{"compound": "BiAsSe₂Te", "space_group": "R3m", "method": "GW (G0W0 from PBE)", "theoretical direct band gap [eV]": 0.647}
{"compound": "InGaAlP₃", "space_group": "P3m1", "system": "-2.25% uniaxial strain along [1-100]", "method": "PBE", "theoretical direct band gap [eV]": 0.926}
{"compound": "ordered Ga₀.₈Al₀.₂P", "space_group": "Imm2", "system": "-1.2% biaxial strain in the (001) plane", "method": "revPBE+D3(BJ)", "theoretical direct band gap [eV]": 1.860}
{"compound": "Tl₂TeCl₆", "space_group": "Fm3̄m", "method": "PBE", "theoretical direct band gap [eV]": 2.437}
{"compound": "HgZnSSe", "space_group": "R3m", "method": "PBEsol0", "theoretical direct band gap [eV]": 1.181}
{"compound": "CuAu-ordered GaAs₀.₅P₀.₅", "system": "-3% biaxial strain in the (001) plane", "lab value": "GaAs0.5P0.5 (alloy, F-43m): smallest direct gap 2.04 eV (polycrystal, 1e+17 carriers per cm³, 300 K, electroreflectance)", "method": "PBE0@PBE", "theoretical direct band gap [eV]": 2.774}
{"compound": "Ge₂HfN₄", "space_group": "Pm", "method": "HSE06@PBE", "theoretical direct band gap [eV]": 2.771}
{"compound": "ordered Ge₀.₅Si₀.₅O₂", "space_group": "P2", "system": "on the lattice of SnSiO4", "method": "GLLB-SC", "theoretical direct band gap [eV]": 7.080}